First-principles data

B2 LiMg
functional: MEAM (force field)
volume: 19.8 Å³ per atom